Computed values

Compound  Space group  Method  Result
SnAuBaGe₂  No. 107  r²SCAN  hyperbolic window width 0.00 eV; average imaginary part of the interband relative permittivity (800–2500 nm) 31
AlZn₂AgLa  No. 44  r²SCAN  hyperbolic window width 0.00 eV; average imaginary part of the interband relative permittivity (800–2500 nm) 35
SnIn₃Au₄  No. 139  r²SCAN  Au 5d electron count per atom (filled states) 9.6; normalized first moment of the occupied Au 5d projected density of states about EF -4.76 eV; In 5s electron count per atom (filled states) 1.5; normalized first moment of the occupied In 5s projected density of states about EF -5.10 eV; In 5p electron count per atom (filled states) 1.8; normalized first moment of the occupied In 5p projected density of states about EF -3.76 eV
FeTlSe₂  No. 12  r²SCAN+rVV10  Tl 6s electron count per atom (filled states) 1.9; thallium 6s band centre (filled states only, valence band top at zero) -4.72 eV; Tl 6p electron count per atom (filled states) 1.0; Fe 3d electron count per atom (filled states) 6.3; iron 3d band centre (filled states only, valence band top at zero) -3.55 eV; Se 4p electron count per atom (filled states) 4.6
HfGeCl6  P-31c  r²SCAN + spin-orbit coupling  spin splitting ΔEVB 0.00 meV; VB spin-splitting coefficient α 0.00 eV Å; spin-orbit-induced spin splitting in the conduction band 0.00 meV; spin-splitting parameter α of the conduction band 0.00 eV Å
ferroelectric thiourea (CH₄N₂S)  -  r²SCAN+rVV10 shifted to the HSE06 gap  refractive index for 589 nm light polarised parallel to the a-axis 1.89; index of refraction for b-polarized light (589 nm) 1.92; n (E ∥ c, λ = 589 nm) 1.69
MoY₂C₂  No. 136  r²SCAN  mean Bader charge on yttrium atoms 1.57 e; mean Bader charge on molybdenum atoms 0.66 e; mean Bader charge on carbon atoms -1.90 e
CuNbGe₂  No. 129  r²SCAN  real part of the dielectric function at 633 nm 14; optical dielectric constant (imaginary part, 633 nm) 30